crystal  space group  system  theory  remark  electron effective mass m* [m_0]
Ge4Se3Te  Pm  -  rev-vdW-DF2  -  0.24
HfZrS3Se  P3m1  uniaxial strain ε = +2% along [0001]  LDA  doubtful: the gap is so narrow that the bands may be inverted  0.47
GeSi11  P3m1  -  r2SCAN  -  0.28
Ga2NbSbO8  Cm  -  r2SCAN+D3(BJ)  -  0.45
CsPbI2Br perovskite  P4/mmm  -  PBEsol+D3(BJ)  -  0.14
BaSrTi2O6  P4/mmm  -  r2SCAN  -  0.62
Mg4GeSiO8  P3m1  uniaxial strain ε = -1.6% along [0001]  GLLB-SC  doubtful: the differences between the cells may be largely numerical noise or rounding  0.51
ZnSiN2  R-3m  -  LDA  -  0.42
Sr2HfSiO6  P4/mmm  under 5 GPa  BLYP  -  0.41
YScGaN3  Imm2  -  LDA  -  0.34
Cu4Br3Cl  Pm-3m  -  r2SCAN  -  0.34
SnWO5  Pmn21  -  PBE  -  0.74
Ag3AsSe3  R3c  (0001) plane strained biaxially by -3%, remaining dimensions unchanged  r2SCAN+D4  -  0.33
HfTiS4  P-4m2  -  revPBE+U  -  0.67
Sn2Ge2SeTe3  Cm  uniaxial strain ε = -0.8% along [001]  PBE  doubtful  0.26
Sr3Hf2SnO9  P4/mmm  -  PBEsol  -  0.42